Task: estimate the r2SCAN+rVV10 result for a restructured bare (001) surface of monoclinic HfO₂ following exchange of 5.7 oxygen atoms per nm² for 2 F apiece (in-plane supercell area: 1.05 nm2).
Answer: surface-modification-induced change in vacuum level relative to the electrostatic potential at the slab center 0.69 eV

Task: estimate the HSE06//r2SCAN+rVV10 result for a reconstruction of the fluorinated rutile TiO₂ (110) facet with terminally bound and bridging F atoms, after HF adsorption (1.7 molecules nm⁻²) (in-plane supercell area: 1.15 nm2) (remark: a rebuilt layer, which a real surface needn't reach; sensitive to the slab's thickness).
Answer: surface-modification-induced change in vacuum level relative to the electrostatic potential at the slab center -0.50 eV

Task: estimate the rev-vdW-DF2//r2SCAN+rVV10 result for hydroxylated α-Al2O3(0001), with 15.3 bridging OH per nm², after replacing 15.3 OH per nm² by F (1.37 nm² cell).
Answer: surface-modification-induced change in vacuum level relative to the electrostatic potential at the slab center 3.32 eV

Q: What does r2SCAN+rVV10 give for initially bare Si0.5Ge0.5(100), with buckled dimers (p(2×2)), after adsorbing 6.5 F per nm² (in-plane supercell area: 1.23 nm2) (remark: a rebuilt layer, which a real surface needn't reach; one random arrangement of the alloy; this method missed its lab check on level shifts)?
A: The surface-modification-induced change in vacuum level relative to the electrostatic potential at the slab center is 0.84 eV.

Task: estimate the RPBE//r2SCAN+rVV10 result for a rearranged form of fluorinated monoclinic ZrO2(-111), with F, after replacing 1.5 O per nm² by 2 F each (1.33 nm² cell) (remark: a rebuilt layer, which a real surface needn't reach).
Answer: surface-modification-induced change in vacuum level relative to the electrostatic potential at the slab center -0.44 eV

Q: What does r2SCAN+rVV10 give for initially bare InP(110), after adsorbing 5.4 H per nm² (1.47 nm² cell) (remark: this method missed its lab check on level shifts)?
A: The surface-modification-induced change in vacuum level relative to the electrostatic potential at the slab center is -0.30 eV.

Q: What does rev-vdW-DF2//r2SCAN+rVV10 give for F/Ge(100), coverage 4.7 F nm⁻², adsorbed on the clean p(2×2) buckled-dimer reconstruction (in-plane supercell area: 1.28 nm2) (remark: r2SCAN+rVV10 missed its lab check on level shifts)?
A: The surface-modification-induced change in vacuum level relative to the electrostatic potential at the slab center is 1.70 eV.

Task: estimate the HSE06//r2SCAN+rVV10 result for MgO(100) from a bare start, with 11.4 O per nm² substituted, each by 2 F (in-plane supercell area: 1.41 nm2) (remark: a rebuilt layer, which a real surface needn't reach; the slab may be too thin).
Answer: surface-modification-induced change in vacuum level relative to the electrostatic potential at the slab center 1.17 eV

Q: What does rev-vdW-DF2//r2SCAN+rVV10 give for Si(100)-(2×1), with one H on each dimer atom, after replacing 0.8 H per nm² by I (1.18 nm² cell) (remark: r2SCAN+rVV10 missed its lab check on level shifts)?
A: The surface-modification-induced change in vacuum level relative to the electrostatic potential at the slab center is 0.18 eV.

Q: What does r2SCAN+rVV10 give for initially bare wurtzite ZnO(10-10), after adsorbing 1.5 HBr per nm² (1.34 nm² cell)?
A: The surface-modification-induced change in vacuum level relative to the electrostatic potential at the slab center is 0.18 eV.

Q: What does r2SCAN+rVV10 give for AlN(10-10), with one OH on each top Al and one H on each top N, after adsorbing 8.6 HCl per nm² (0.93 nm² cell) (remark: a rebuilt layer, which a real surface needn't reach; the starting surface has a lower form)?
A: The surface-modification-induced change in vacuum level relative to the electrostatic potential at the slab center is 1.54 eV.

Q: What does RPBE//r2SCAN+rVV10 give for a restructured β-Ga₂O₃(010) surface, fluorinated with terminal and bridge-bonded F, onto which 4.4 HF per nm² have been adsorbed (in-plane supercell area: 1.37 nm2) (remark: a rebuilt layer, which a real surface needn't reach)?
A: The surface-modification-induced change in vacuum level relative to the electrostatic potential at the slab center is -1.26 eV.

Task: estimate the rev-vdW-DF2//r2SCAN+rVV10 result for 4H-SiC(0001), with one H on each top Si atom, after adsorbing 8.1 H per nm² (in-plane supercell area: 0.98 nm2) (remark: a rebuilt layer, which a real surface needn't reach; on the hexagonally stacked one of this polytype's two terraces; r2SCAN+rVV10 missed its lab check on level shifts).
Answer: surface-modification-induced change in vacuum level relative to the electrostatic potential at the slab center -0.42 eV

Q: What does RPBE//r2SCAN+rVV10 give for the initially clean, siloxane-terminated α-quartz SiO₂(0001) surface after adsorption of 1.4 HBr molecules per nm² (in-plane supercell area: 1.44 nm2) (remark: a rebuilt layer, which a real surface needn't reach)?
A: The surface-modification-induced change in vacuum level relative to the electrostatic potential at the slab center is -0.26 eV.

Q: What does HSE06//r2SCAN+rVV10 give for a previously adsorbate-free noncrystalline InGaZnO₄ surface carrying 15.5 hydrogen adatoms per square nanometer (in-plane supercell area: 1.16 nm2) (remark: a rebuilt layer, which a real surface needn't reach; electrons probably enter the slab's conduction band, so it's sensitive to the cell and method; one patch of a glass that a learned potential made)?
A: The surface-modification-induced change in vacuum level relative to the electrostatic potential at the slab center is -0.55 eV.

Task: estimate the HSE06//r2SCAN+rVV10 result for the initially clean β-Si₃N₄(101̄0) surface after adsorption of 4.5 HF molecules per nm² (in-plane supercell area: 1.32 nm2) (remark: a rebuilt layer, which a real surface needn't reach).
Answer: surface-modification-induced change in vacuum level relative to the electrostatic potential at the slab center -0.33 eV

Q: What does RPBE//r2SCAN+rVV10 give for the surface formed by adsorbing HCl on bare rutile SnO₂(110) at an areal density of 0.8 nm⁻² (in-plane supercell area: 1.29 nm2) (remark: sensitive to the slab's thickness)?
A: The surface-modification-induced change in vacuum level relative to the electrostatic potential at the slab center is 0.03 eV.

Q: What does RPBE//r2SCAN+rVV10 give for Cl-doped monolayer MoS₂, Cl substituting for S at 5.7 nm⁻² (in-plane supercell area: 1.40 nm2) (remark: a rebuilt layer, which a real surface needn't reach)?
A: The surface-modification-induced change in vacuum level relative to the electrostatic potential at the slab center is -0.63 eV.

Q: What does RPBE//r2SCAN+rVV10 give for initially bare bixbyite In2O3(111), after adsorbing 10.1 HCl per nm² (1.78 nm² cell) (remark: a rebuilt layer, which a real surface needn't reach)?
A: The surface-modification-induced change in vacuum level relative to the electrostatic potential at the slab center is 2.09 eV.